Within DD-PBE0 on HSE06 geometries, a La-on-Al substitution paired with a Zr-on-Al substitution in alpha-Al$_{2}$O$_{3}$ (R$\bar{3}$c, rhombohedral) (charge 0, spin 1/2, about C3 symmetry, nucleus: Al with 6 O at 1.84 to 2.01 Å, 3.56 Å from the atom with the most spin, mean of 3 alike) is found to have a ²⁷Al quadrupolar coupling constant of -4.56 MHz and an integrated spin magnetization in the atom's Voronoi volume of 0.001 electrons. Within LAK on r²SCAN geometries, an O atom (bonded to 3 Ga; 2.86 Å from the defect) at an O vacancy with one H 2.6 Å away (charge -1; as H on metal; the missing O was bonded to 3 Ga; the metals nearest to the vacant site are Ga at 1.4 Å, Ga at 1.6 Å, Ga at 2.2 Å, Ga at 3.4 Å and Zn at 3.4 Å) in Ga-Zn-O in the amorphous phase (Ga:Zn at. ratio 2:1) (remark: such values missed their lab check; a learned potential made the glass; metals trap two of the electrons) is found to have a ¹⁷O C_Q of 5.06 MHz. Within HISS, the F_O defect in a-In-Ga-O (In/Ga = 1/2) (O site with Ga–O bonds of 1.85 and 2.21 Å and In–O bonds of 2.12 and 2.19 Å before substitution) (remark: a learned potential made the glass; not checked against measurements; one site in one model) is found to have a Fermi level, counted upwards from the conduction band minimum, at which the ion takes two electrons and parts into a neutral O vacancy and a distant ion (charge +1) of 0.01 eV. intergranular diffusion of Sn along the Σ5 (210)[001] symmetrical tilt boundary in fcc Rh was studied in RPBE (remark: the same calculation in r2SCAN missed its lab check), where its diffusion activation energy along [001], including any defect formation equals 1.83 eV, its diffusion activation energy along [1$\bar{2}$0], including any defect formation equals 2.29 eV, its activation energy in the easiest direction minus the bulk value equals -1.33 eV and its Q$_{gb}$ − Q$_{v}$ + E$_{seg}$ (minimum over directions, E$_{seg}$ < 0 for segregation) equals -1.92 eV. the aqueous cleavage of the Si-N bond of Si(NH2)F2-N(SiH3)2 (a cluster model of silicon nitride) by H3PO4 with H3O⁺ (3 further explicit waters, etchant at 1 mol/L, its parts already together, an alternative to the lowest path found, associative path) was studied in LC-ωPBE-D3(BJ)/SMD//B3LYP-D4 (remark: this method missed its lab check; rough, as a constrained structure stands in for a saddle; ωB97M-V's Si-N barriers are far below those from measured etch rates), where its ΔG‡(25 °C, largest rise from reactants or any earlier minimum) equals 42.5 kJ/mol. Within HSE06 hybrid DFT, N on O's site with added F near the interface of amorphous SiO2 on amorphous InGaZnO4 (1.3 Å into the amorphous InGaZnO4 from interface 1) (remark: one site in one model; its depth differs with its charge) is found to have a net magnetic moment (spin only) in charge state +2 of 2 μ_B and a largest Hirshfeld-projected spin on any one atom, an N atom, charge state +2 of 1.02 μ_B. Within r2SCAN meta-GGA, an O atom (bonded to 3 Ga; 3.24 Å from the defect) at an O vacancy holding one H (charge +1; as H on metal; the missing O was bonded to 3 Ga; nearest metals Ga at 1.6 Å, Ga at 2.8 Å, Ga at 3.0 Å, Ga at 3.1 Å and Ga at 3.3 Å) in a-Ga$_{2}$O$_{3}$ (remark: not checked against measurements; a learned potential made the glass; without the cell's charged background, about 0.2 eV higher per unit of positive charge; with the core hole its sign may differ) is found to have an O 1s binding energy shift without final-state effects, relative to the O average in the defect-free film of -0.05 eV and an initial-state O 1s core-level shift (CLS) from the same atom's binding energy in the pristine structure of 0.15 eV. A substitutional Be impurity paired with a substitutional O impurity in C (Fd$\bar{3}$m, cubic) (-1 charge state, S = 1/2, symmetry close to Cs) was studied in PBEsol on HSE06 geometries, where its summed spin population Σρ(Be) equals 0.00 electrons, its summed spin population Σρ(C) equals 0.90 electrons and its summed spin population Σρ(O) equals 0.10 electrons.